First-principles data

According to r2SCAN+rVV10, an unsupported 5-cation-layer (111) slab cleaved from ferroelectric o-Hf0.5Zr0.5O2 (Pca21) (spontaneous polarization along c, Hf/Zr/Hf/Zr plane sequence, 3 H2O/45 Å² adsorbed on each face, 1 H⁺/45 Å² shifted from the + face to the − face) (remark: not checked against measurements) has a fraction of the bulk polar displacement present at the slab centre, along the bulk polar direction of 102 %, a magnitude of the in-plane relative cation–anion displacement in the middle of the slab of 0.236 Å and a cation off-centring towards the positive face, measured relative to the anions at the film centre of 0.176 Å.